Calculated properties

| Crystal | Space group | Case | Functional | Remark | Result |
|---|---|---|---|---|---|
| ZnTa2(P2O7)3 | P21/c | neutral Ta vacancy, Ta-rich | r2SCAN meta-GGA | - | unrelaxed E_form 20.27 eV |
| BaCu2GeS4 | P3121 | self-trapped electron | r2SCAN meta-GGA | no self-trapped carrier was found | trapping energy 0.00 eV |
| RbTiBr₃ (011) | P1̄, #2 | RbBr termination above 2 Br | r²SCAN+U+rVV10 | - | outward shift δz of outer Br atoms with respect to mid-slab 0.03 Å; outward shift δz of outer Rb atoms with respect to mid-slab -0.36 Å |
| SnB₂O₃F₂ | P31m, #157 | F-on-O antisite defect (F_{O}) | r²SCAN+rVV10 with HSE06 band edges | further charges may be stable | unpaired-electron count n_unp at a net charge of +1 0.00; unpaired-electron count n_unp at a net charge of 0 1; unpaired-electron count n_unp at a net charge of -1 0.00 |
| L10 CoPt | - | single titanium impurity atom | r2SCAN meta-GGA | it replaces Co; with a chemical potential of -0.1 eV for the replaced atom | solution energy referenced to the solute's elemental chemical potential -2.61 eV |
| TiRh₄In₃ (101) | I4/mmm, #139 | a half layer of Rh termination above In and, on the other side, a half layer of Rh termination above In, Rh and Ti | r2SCAN meta-GGA | - | averaged surface energy E_surf 1.72 J m⁻²; directionally averaged mean tensile surface stress f 3.0 N/m |
| antimony(III) sulfide | C2/m, #12 | Mg-for-Sb substitution (Mg_{Sb}), 4i site at (0.25, 0, 0.68), under the growth conditions most favorable for the defect | r²SCAN+rVV10 with HSE06 band edges | - | formation energy in the +1 charge state with the Fermi level at the valence band maximum 1.46 eV; formation energy in the 0 charge state with the Fermi level at the valence band maximum 1.44 eV; formation energy in the -1 charge state with the Fermi level at the valence band maximum 1.46 eV |
| MgZr₂C (0001) | P6₃/mmc, #194 | Zr termination above C and, on the other side, Mg termination above Zr | r2SCAN meta-GGA | - | averaged surface energy E_surf 1.05 J m⁻²; directionally averaged mean tensile surface stress f 0.7 N/m |